DFT results

crystal, case, method, remark, result
bare Cu(111), "reaction HfCp2Me2 → HfC11H13* + CH3* (HfCp2Me2 = bis(cyclopentadienyl)dimethylhafnium) at a full inhibitor layer of aniline (bound by aniline → C6H6N* + ½ H2; 5.4 per nm²), 1.48 nm² cell, gas at 10 Pa", transition-state theory on r²SCAN+rVV10, "not checked against measurements; a surface atom is drawn up, over an unknown barrier; from a constrained structure, not a true saddle; the final products' energy is unknown; the top may be a constrained point on the way into the layer; with estimated vibrations", "log10 of the net rate per site in s⁻¹, ignoring competing reactions (150 °C) -53.4; log10 of the net rate per site in s⁻¹, ignoring competing reactions (250 °C) -43.6; log10 of the net rate per site in s⁻¹, ignoring competing reactions (350 °C) -36.9"
"dehydrated a-SiO2 (1.4 free OH nm⁻², strained and exposed Si)", "reaction Ru(EtCp)2 → RuC14H17* + H* (Ru(EtCp)2 = bis(ethylcyclopentadienyl)ruthenium) at a full inhibitor layer of aniline (bound by aniline → C6H6N* + H*; 1.4 per nm²), less one molecule per cell,, 1.45 nm² supercell, gas pressure 10 Pa", transition-state theory on r²SCAN+rVV10, not checked against measurements; an unconfirmed saddle; crowded by its periodic images; one patch of a glass that a learned potential made; the slab has a lower form; with estimated vibrations, "log10 of the net rate per site in s⁻¹, ignoring competing reactions (150 °C) 0.4; log10 of the net rate per site in s⁻¹, ignoring competing reactions (250 °C) -0.3; log10 of the net rate per site in s⁻¹, ignoring competing reactions (350 °C) -0.8"
TiN(100) (clean surface), "reaction MoO2Cl2 → MoO2Cl* + Cl* at a full inhibitor layer of iodoethane (bound by EtI → C2H5* + I*; 1.7 per nm²), less one molecule per cell,, 1.78 nm² supercell, gas pressure 10 Pa", transition-state theory on optB88-vdW//r²SCAN+rVV10, "not checked against measurements; an unconfirmed saddle; its electronic state is in doubt; the product can fall back, so it assumes a further step that takes 1 s; with estimated vibrations", "log10 of the net rate per site in s⁻¹, ignoring competing reactions (250 °C) -8.9; log10 of the net rate per site in s⁻¹, ignoring competing reactions (400 °C) -6.7; log10 of the net rate per site in s⁻¹, ignoring competing reactions (550 °C) -5.2"
amorphous HfO2 surface bearing 6.7 OH groups per nm², "reaction C2H3O2* + H2O → AcOH + OH* at a full inhibitor layer of acetic acid (bound by AcOH + OH* → C2H3O2* + H2O; 6.7 per nm²), 1.19 nm² supercell, gas pressure 10 Pa", transition-state theory on rev-vdW-DF2//r²SCAN+rVV10, r2SCAN+rVV10 missed its lab check on layers' densities and losses; a lower path may exist; an unconfirmed saddle; one patch of a glass that a learned potential made; the loss may only thin the layer; the top comes before the co-reactant splits; with estimated vibrations, "log10 of the net rate per site in s⁻¹, ignoring competing reactions (150 °C) -5.5; log10 of the net rate per site in s⁻¹, ignoring competing reactions (250 °C) -3.8; log10 of the net rate per site in s⁻¹, ignoring competing reactions (350 °C) -2.7; log10 of the net rate per site in s⁻¹, ignoring competing reactions (450 °C) -1.8"
clean W(110) surface, "reaction Hf(NMe2)4 → C8H23HfN4* + H* (by C-H scission; Hf(NMe2)4 = tetrakis(dimethylamido)hafnium) at a full inhibitor layer of aniline (bound by aniline → C6H6N* + ½ H2; 2.7 per nm²), 1.48 nm² supercell, gas pressure 10 Pa", transition-state theory on r²SCAN+rVV10, "not checked against measurements; an unconfirmed saddle; assumes that the H is carried off; the inhibitors move aside, over an unknown barrier; with estimated vibrations", "log10 of the net rate per site in s⁻¹, ignoring competing reactions (150 °C) -5.7; log10 of the net rate per site in s⁻¹, ignoring competing reactions (250 °C) -6.0; log10 of the net rate per site in s⁻¹, ignoring competing reactions (350 °C) -6.1"
clean Ru(0001) surface, "reaction C6H18NSi2* → CH2* + C5H16NSi2* at a full inhibitor layer of hexamethyldisilazane (bound by SiMe3(NHSiMe3) → Si2C6H18N* + ½ H2; 1.9 per nm²), 1.57 nm² supercell", transition-state theory on optB88-vdW//r²SCAN+rVV10, "r2SCAN+rVV10 missed its lab check on layers' densities and losses; faster ways of decomposing weren't searched; the product can fall back, so it assumes a further step that takes 1 s; the products may lie far above their lowest places; with estimated vibrations", "log10 of the net rate per site in s⁻¹, ignoring competing reactions (150 °C) 3.6; log10 of the net rate per site in s⁻¹, ignoring competing reactions (250 °C) 2.8; log10 of the net rate per site in s⁻¹, ignoring competing reactions (350 °C) 2.2; log10 of the net rate per site in s⁻¹, ignoring competing reactions (450 °C) 1.8"